monoclinic Ba2SrAl2As4(010) slab (space group No. 12), 8.3 Å film; DFT (r2SCAN); surface energy 0.85 J m-2
CoPt4Cu5 (space group P-1), (100) surface, 8.5 Å film; DFT-PBEsol; WF 5.09 eV
MgCu2SiS2TeSe (space group Cm); hybrid DFT (HSE06); ρ_calc 4.303 g/cc; mean NN distance 2.302 Å; a-axis length 8.061 Å; cell parameter along the b axis 7.951 Å; lattice constant c 6.695 Å; conventional-cell β 125.9 deg
monoclinic BaScAuSe3(010) slab (space group No. 11), 4.1 Å film; r2SCAN+SOC (remark: doubtful: it includes the strain energy of another functional's geometry); surface energy 0.39 J m-2
rhombohedral Zr3NbN4(11-20) slab (space group No. 166), 6.4 Å film; optB88-vdW; WF 3.22 eV
trigonal W3SnS7Se (space group No. 156); rVV10; density of states N(E) averaged over approximately EF ± 0.4 eV 0.082 states/eV per atom
monoclinic Ir2Ga (space group No. 10), neutral gallium-site vacancy (V_{Ga}), 24-atom cell; rev-vdW-DF2; density of states N(E) averaged over approximately EF ± 0.4 eV 0.738 states/eV per atom
tetragonal Ag5F4Br(100) slab (space group No. 87), 3.9 Å film; HSE06+BSE; binding energy E_bind of the lowest momentum-direct exciton 1.424 eV; lowest bright exciton energy 1.375 eV
rhombohedral CsAcS2(11-20) slab (space group No. 166), 6.6 Å film; DFT-PBEsol; ionisation energy 3.76 eV
YbPdBi (space group F-43m), (110) surface, 4.7 Å film; hybrid DFT (HSE06) (remark: doubtful: it includes the strain energy of another functional's geometry); surface energy 0.72 J m-2
monoclinic potassium dititanate(010) slab (space group No. 12), 7.5 Å film; SevenNet-0+D3(BJ) (machine-learned potential); surface energy 0.73 J m-2
orthorhombic Zr4GaC2 (space group No. 63), substitutional tantalum on the zirconium site (Ta_{Zr}) (4-fold site), 1 in 24; hybrid DFT (HSE06); density of states N(E) averaged over approximately EF ± 0.4 eV 0.372 states/eV per atom